NbNi<sub>4</sub>Zn (F-43m) was studied in r2SCAN, where its bulk modulus equals 212 GPa. Within r2SCAN, Na2Mg2Al(PO4)3 (C2) is found to have a bulk modulus of 36 GPa. Within r2SCAN, MoO3 (Pc) is found to have a bulk modulus of 34 GPa. ZrTa2 (P-3m1) was studied in r2SCAN+D4, where its bulk modulus equals 153 GPa. spinel cobalt rhodite was studied in r2SCAN, where its bulk modulus equals 203 GPa. Within r2SCAN, Co<sub>5</sub>Pt (R-3m) is found to have a bulk modulus of 221 GPa. Within r2SCAN, InGa2Al10Sb11As2 (C2) is found to have a bulk modulus of 57 GPa. Ti<sub>2</sub>NiAl<sub>4</sub>Si (Pmmm) was studied in PBEsol, where its bulk modulus equals 129 GPa. Within r2SCAN, Sc<sub>3</sub>Ir<sub>4</sub>In (Im-3m) is found to have a bulk modulus of 188 GPa. Within r2SCAN+U+rVV10, RbFeSiO4 (P21) is found to have a bulk modulus of 40 GPa. ZnGa2SnP4 (Pmn21) was studied in r2SCAN, where its bulk modulus equals 80 GPa. Within r2SCAN, Hf<sub>2</sub>Nb<sub>5</sub>Tc (Pmm2) is found to have a bulk modulus of 164 GPa.